| Compound | System | Theory | Remark | Interatomic distance from Mn averaged over its first nearest neighbors (1NN) [Å] | Mn offset from the regular lattice position [Å] | Supercell magnetic moment per dopant atom [Bohr magnetons] | Mean nearest-neighbour distance at the substitution site in the pristine host [Å] |
|---|---|---|---|---|---|---|---|
| manganese-doped SiGe (F-43m) with a dopant concentration of 7.3×10²⁰ atoms/cm³ (3.12% of the germanium replaced) | ordered alloy, periodic dopants (q = 0, site sym. -43m), undoped r2SCAN cell | DFT (r2SCAN) | not checked against measurements | 2.412 | 0.00 | 3 | 2.402 |